According to DFT-r2SCAN, a hexagonal AsBHf2(0001) slab (P63/mmc, #194) has a work function of 5.4 eV.
At the r²SCAN+rVV10 level, the (11-20) surface of TaAu2 (P6/mmm) shows a work function of 5.5 eV.